DFT results

MoTeSe (P-3m1) (temperature: 300) was studied in r2SCAN+rVV10, where its lattice contribution to the thermal conductivity at 300 K, maximized over direction (Boltzmann equation, r2SCAN functional) equals 33.31 W/(m·K), its isotopically pure average lattice thermal conductivity at 300 K (r2SCAN, BTE) equals 24.59 W/(m·K), its four-phonon contribution to the total scattering rate of heat-carrying phonons at 300 K (BTE, r2SCAN) equals 2.1 %, its phonon mean free path at 50% cumulative lattice thermal conductivity at 300 K (BTE, r2SCAN) equals 116.0 nm, its κ_ph,a (300 K, r2SCAN BTE) equals 33.31 W/(m·K) and its component of the lattice thermal conductivity tensor along b at 300 K (DFT-r2SCAN, BTE) equals 33.31 W/(m·K). Within AMSET without the carriers' screening of phonons (r2SCAN's bands fitted to HSE06's, with spin-orbit coupling), Sn2P2Se6 (R-3) (temperature: 600, bands: hse06, carriers: holes, doping: 19) is found to have an AMSET hole drift mobility at T = 600 K of 8 cm² V⁻¹ s⁻¹, a hole mobility μ_h at 600 K along the second-highest-mobility axis (AMSET) of 11 cm² V⁻¹ s⁻¹, a relative contribution of polar optical phonons to hole scattering in the pure crystal at 600 K of 89 %, a polar optical phonon scattering rate of holes in the pure crystal at 600 K of 290.4 per ps, a μ_p from AMSET at 600 K and 10¹⁹ holes/cm³ of 7 cm² V⁻¹ s⁻¹ and a hole conductivity σ_p from AMSET (10¹⁹ holes/cm³, 600 K) of 12 S/cm. Within DFT-r2SCAN, Ni2RhIr2 (Immm) is found to have a cell volume per atom of 13 Å3/atom. MgSc5O8 (F-43m) was studied in DFT-r2SCAN, where its r2SCAN resistivity of a square wire of width 8 nm at 300 K equals 87.2 micro-ohm cm. Within r2SCAN+rVV10, Tl6Ti2O6S (P21/m) is found to have a mass per unit volume of 7.49 g/cm^3, an energy relative to the most stable decomposition products of 17 meV atom⁻¹ and a cohesive energy of the solid of 4.68 eV atom⁻¹. KMgHF₂ (P6₃/mmc) was studied in DFT-HSE06, where its computed E_g equals 5.8 eV. Within r2SCAN with the gap of HSE06, with independent particles, BaGeTeO₆ (P312) is found to have an imaginary refractive index k of the film at 193 nm of 0.42 and a real part of the film's complex refractive index at 193 nm of 2.17. a (001)-oriented Re₂IrAl₃Ge₂ surface (P4mm) was studied in DFT-r2SCAN, where its surface energy σ equals 1.6 J/m^2.